Computed values

Within PET-OMat-S (machine-learned potential), a neutral vacant S site (VS) (site 2 of 5) in ordered Cd0.2Zn0.8S in Cm, #8 (vs. pure elements, 30 atoms/cell) is found to have a formation energy of 3.05 eV.
Within HSEsol, a Hf substitutional on Mo (HfMo) (next to 9 Ge) in Ge7Mo3SiTa in Pm, #6 (on 1 of 6 sublattice sites) is found to have a density of states within about 0.4 eV of the Fermi level of 0.264 states/eV per atom.
Within MEAM (force field), the intermetallic V8Pt(101) surface in I4/mmm, #139 (film thickness 8.6 Å) is found to have a surface energy of 2.70 J/m².
Within HISS, the intermetallic V8Ru(101) surface in I4/mmm, #139 (film thickness 11.2 Å) is found to have a work function of 3.80 eV.
The neutral B interstitial (B(i)) in hafnium titanium carbide Hf5TiC6 in P-3m1, #164 (vs. pure elements, 36 atoms/cell) was studied in TM (remark: doubtful: it includes the strain energy of another functional's geometry), where its formation energy equals 1.07 eV.
double perovskite La2LiMoO6 was studied in HISS, where its largest spin moment on one atom equals 0.591 μB.
Within GAM, the tin mercury selenide Sn5HgSe6 in C2/m, #12 is found to have a density of states within about 0.4 eV of the Fermi level of 0.280 states/eV per atom.
Within HSE06+D3(BJ), a Ca substitutional on Sr (CaSr) in strontium bismuth oxide SrBi2O4 in C2/m, #12 (on 1 of 4 sublattice sites) is found to have a computed widest gap near the Fermi level of 3.749 eV and a computed gap between filled and empty levels of 3.749 eV.
A (0001) film of Rh2Pd3 (about 11 Å thick ({111} on the underlying cubic axes), with Cu for the outermost Rh) was studied in PBEsol, where its work function equals 4.83 eV.
Within r2SCAN+rVV10, the tin lead oxide SnPbO3 in R-3, #148 (remark: doubtful) is found to have a lattice constant c of 19.23 Å.
Within HISS, the cesium chloride CsCl2 in P-1, #2 is found to have a computed widest gap near the Fermi level of 3.936 eV and a computed gap between filled and empty levels of 3.936 eV.
Cd substituting for Mo in Mo3Se4 in R-3 (1 in 12) was studied in r2SCAN, where its computed gap between filled and empty levels equals 0.000 eV.
A neutral vacant Ti site (VTi) in intermetallic Ti2Ta5 in I4/mmm, #139 (35-atom cell, Ta-rich growth conditions) was studied in r2SCAN (remark: doubtful: the cell's symmetry or starting geometry may have kept it from a lower structure), where its formation energy equals 1.33 eV.
Within PET-MAD-S 1.6 (machine-learned potential), intermetallic Cu8In in I4/mmm, #139 is found to have a shear modulus (Hill average) of 48.68 GPa, a Young's modulus (Hill average) of 128.9 GPa, an elastic constant C11 of 203.5 GPa, an elastic constant C12 of 56.91 GPa, an elastic constant C13 of 105.1 GPa and an elastic constant C33 of 156.3 GPa.
A neutral vacant Al site (VAl) (10-fold site) in intermetallic Ca3Ag4Al7 in P-1, #2 (periodic cell with 28 atoms) was studied in HSE03, where its density of states within about 0.4 eV of the Fermi level equals 0.357 states/eV per atom.
the lithium copper silver chloride LiCu2AgCl4 in I-4, #82 was studied in r2SCAN, where its onset of strong absorption (10 per μm) equals 4.316 eV, its reflectance at 589 nm equals 11.01 %, its refractive index at 589 nm equals 1.988, its extinction coefficient at 589 nm equals 0.090, its refractive index at 193 nm equals 2.248 and its extinction coefficient at 193 nm equals 0.505.
A neutral vacant Ca site (VCa) (20-fold site) in intermetallic Ca3Ag2Al7 in R-3m, #166 (vs. pure elements, 48 atoms/cell) was studied in r2SCAN+D3(BJ)-ATM+SOC, where its formation energy equals 3.16 eV.
Within r2SCAN+D3(BJ), Cl2HfS2 in C2/m, #12 is found to have a mean distance from S to its nearest neighbour of 2.060 Å.
Within rVV10, a free-standing 2D crystal of INU in P4/nmm, #129 (1L) (remark: doubtful) is found to have a work function of 4.46 eV.
Within HSE06, a Mn substitutional on Fe (MnFe) in Cs4F12Fe2KLi in R-3m, #166 (on 1 of 4 sublattice sites) is found to have a computed gap between filled and empty levels of 3.753 eV, a net spin moment of the cell of 19 μB and a largest spin moment on one atom of 4.238 μB.
Within OFR2, intermetallic BaZnAl2 in R-3m, #166 is found to have a density of states within about 0.2 eV of the Fermi level of 0.581 states/eV per atom and a mean Fermi velocity of 4.724 10⁵ m/s.
the lanthanum yttrium lutetium silicide LaY6LuSi8 in Cm, #8 was studied in PET-OMat-S (machine-learned potential), where its bulk modulus equals 84 GPa.
Within rMS-RPBEl, a (001)-oriented surface of nickel gold silicide Ni4Au2Si7 in C2/m, #12 (film thickness 7.5 Å) is found to have a work function of 4.88 eV.
Nb4CoRh3 in Fmm2 was studied in PBEsol (remark: doubtful: the cell and its end members may not have kept one structure), where its energy of mixing from NbRh and NbCo in the Pmma structure equals 24.79 meV/atom.